Calculated properties

GGA-PBEsol predicts that Fe$_3$Ir$_2$Ni$_6$Pd [Pmm2, No. 25] has a magnetic moment per atom of 1.09 μB/atom.